Calculated properties

Within PBEsol+D3, SrLa₂S₂F₄ (I4/mmm) is found to have a calculated E_g^dir of 1.642 eV.

In2GaSe2S (P3m1) (+1.2% shear strain between [1-100] and [0001]) was studied in HSE06+D3(BJ), where its calculated E_g^dir equals 1.370 eV.

Within r2SCAN+D3(BJ), SnNBr (R-3m) is found to have a calculated E_g^dir of 1.246 eV.

Within DFT-r2SCAN, PbHg₃SSe₃ (P3m1) ((0001) in-plane biaxial strain of -4.5%, no out-of-plane cell relaxation) is found to have a calculated E_g^dir of 0.308 eV.

Within GW (G₀W₀@r2SCAN), TlRbLa₂O₄ (P-6m2) is found to have a calculated E_g^dir of 3.140 eV.

Pb3CdS2Se2 (R3m) was studied in HSE12s, where its calculated E_g^dir equals 0.983 eV.

Within DD-r2SCANH, SrTeWO₆ (P3) is found to have a calculated E_g^dir of 5.047 eV.

Cd₂Ge₂As₃P (C2) was studied in revPBE0, where its calculated E_g^dir equals 1.405 eV.